Simulation summary

crystal & symmetry & case & method & density of states within about 0.4 eV of the Fermi level [states/eV per atom] \\
\hline
(11-20) ordered ScTe$_{0.5}$Se$_{0.5}$ surface & P6$_{3}$/mmc, #194 & 9.7 Å film & r²SCAN & 0.659 \\